First-principles data

C16H10ZnN4O2 (P-1) by LDA (remark: doubtful: it includes the strain energy of another functional's geometry) => heat of formation -0.19 eV atom⁻¹
NbPt3Se6Te2 (P3m1) by r²SCAN+D3(BJ) (remark: doubtful: it includes the strain energy of another functional's geometry) => heat of formation -0.51 eV atom⁻¹
C3Te2 (Cmce) by rev-vdW-DF2 => heat of formation 1.08 eV atom⁻¹
Cu3GeO4 (I-42m) by LDA (remark: doubtful: it includes the strain energy of another functional's geometry) => heat of formation -1.00 eV atom⁻¹
Al2B3N3P2 (R3m) by LAK (remark: doubtful: it includes the strain energy of another functional's geometry) => heat of formation -0.37 eV atom⁻¹
Al2In2SbTe3 (Imm2) by HSE06 (remark: doubtful: it includes the strain energy of another functional's geometry) => heat of formation -0.24 eV atom⁻¹
Ru3Ni2GeSi4 (Amm2) by GAM => heat of formation -0.95 eV atom⁻¹
Cs2NiBi2 (Cmcm) by PET-OMat-S (machine-learned potential) => heat of formation -0.20 eV atom⁻¹
Mg2NiLi (Fm-3m) by RPA@r²SCAN => heat of formation -0.09 eV atom⁻¹
In5BiSe4 (Immm) by PET-OMat-S (machine-learned potential) => heat of formation -0.34 eV atom⁻¹
Y3Tl (Pm-3m) by PET-OMat-S (machine-learned potential) => heat of formation -0.20 eV atom⁻¹
Sr2Ni4Mg3Zn3 (Cmmm) by LAK (remark: doubtful: it includes the strain energy of another functional's geometry) => heat of formation -0.07 eV atom⁻¹
Nb3Ru4Pt (I4/mmm) by LDA (remark: doubtful: it includes the strain energy of another functional's geometry) => heat of formation -0.19 eV atom⁻¹
Nb5P (Cmmm) by BEEF-vdW (remark: doubtful: it includes the strain energy of another functional's geometry) => heat of formation -0.23 eV atom⁻¹
Bi3Se3O2 (I4/mmm) by SevenNet-0+D3(BJ) (machine-learned potential) => heat of formation -0.79 eV atom⁻¹
ZnPtO3 (Cmmm) by PBEsol => heat of formation -0.89 eV atom⁻¹